Simulation summary

Compound & Space group & Case & Theory & B$_{0}$ [GPa] \\
\hline
Hf1 Mn4 W1 & #164 & - & PBEsol & 269 \\
Fe3Pd8 & C2/m & - & SevenNet-l3i5 (machine-learned potential) & 152 \\
Nb3Mo7 & C2/m & - & PET-MAD-S 1.6 (machine-learned potential) & 159 \\
SrSiF & R-3m & - & LDA & 74 \\
FeCo2PtN & P4/mmm & - & SevenNet-0 (machine-learned potential) & 189 \\
Fe1 Si2 Ti2 & #71 & - & r²SCAN & 182 \\
Pb1 Pt1 Ti1 & #216 & - & r²SCAN & 136 \\
In1 Mn5 & #65 & - & PET-OMat-S (machine-learned potential) & 127 \\
MgLa2SiS6 & R-3 & - & GAM & 56 \\
Mg4 Sr3 Y1 & #123 & - & HSE06 & 24 \\
Ca1 O3 Sb1 & #12 & in the SrSbO$_{3}$ lattice & HSE06 & 112 \\
Cu3 Pd5 & #123 & in the Au$_{5}$Cu$_{3}$ lattice & r²SCAN & 90 \\